First-principles data

h-BN [P63/mmc], B on N's site next to a vacancy of N, at the measured lattice, charge 0, spin 1/2, about Cs symmetry, nucleus: B with 2 N at 1.44 to 1.47 Å and 1 B at 1.63 Å, 1.63 Å from the atom with the most spin
functional: PBEsol on HSE06 geometries
isotropic ¹¹B hyperfine coupling a: -9.92 MHz
axial ¹¹B hyperfine coupling b (A∥ = a + 2b): 3.20 MHz
quadrupole coupling eQVzz/h of ¹¹B: 4.14 MHz
net spin on the atom (in its Voronoi cell): 0.059 electrons